DFT results

| Compound | Symmetry | Functional | net spin moment [μ_B/atom] |
|---|---|---|---|
| Sr2MnMoO6 | I4/m | r²SCAN+U | 0.00 |
| CsCeCdS3 | Cmcm | r²SCAN+rVV10 | 0.00 |
| ytterbium ruthenate pyrochlore | - | DFT-r2SCAN | 0.00 |
| Np2O2Cl5 | C2/m | r²SCAN+U | 0.56 |
| LaFe3Ge2 | P63/mmc | DFT-r2SCAN | 1.17 |
| LiBiCu2F8 | I422 | DFT-r2SCAN | 0.00 |
| LaFeN3 | P21/m | DFT-r2SCAN | 0.00 |
| TaFeIrZn | F-43m | DFT-r2SCAN | 0.00 |
| RbCuPu2S4 | Cmcm | DFT-r2SCAN | 0.00 |
| NaCu2UBr8 | P-1 | r²SCAN+U | 0.00 |
| MnInVF6 | C2 | r²SCAN+U | 0.78 |
| Ag4Zn2F9 | C2/c | DFT-r2SCAN | 0.07 |